Computed values

Pb2PoTe (No. 141) by r2SCAN+rVV10 → formation energy -0.4 eV/atom